1. trigonal GeIn₃SbSe₇ (space group P3m1): HSEsol calculated energy band gap 0.2 eV
2. monoclinic Nb₂ZnCdS₇ (space group C2), (001) plane strained biaxially by -1.5%: PBE0@PBE calculated energy band gap 2.3 eV
3. hexagonal Mo₃ZrN₄ (space group P6̄m2), P3m1 configuration, 6% heteroatomic pairs: PBEsol calculated energy band gap 0.0 eV
4. tetragonal ordered ZrGe₀.₅Si₀.₅O₄ (space group I4̄), uniaxially strained by +1.6% along [100], zero transverse strain: HSE06@PBE calculated energy band gap 5.9 eV
5. InBiBr₆, 2D slab: HSE06 calculated energy band gap 4.0 eV
6. rhombohedral ordered Na₀.₅Li₀.₅NbO₃ (space group R3), (0001) plane strained biaxially by -1.2%: HSE06@PBE calculated energy band gap 5.1 eV
7. hexagonal Ca₄RbAsO₃ (space group P6̄m2), ε_[0001] = +0.8%, uniaxial: HSE06@PBE calculated energy band gap 2.0 eV
8. tetragonal Al₂Ti₃Y₃C₂ (space group P4mm), +4.5% (100) biaxial strain, out-of-plane dimension fixed: LDA calculated energy band gap 0.0 eV